Crystal; Space group; Case; Method; Result
InMoNb₁₄; #123; tantalum on the niobium site (Ta_Nb) (site 2 of 5), 1 out of 28; LDA; N(E) within ~0.4 eV of E_F 1.088 states/eV per atom
EuIn2; Imma; -; PET-OMat-S (machine-learned potential); formation energy -0.49 eV atom⁻¹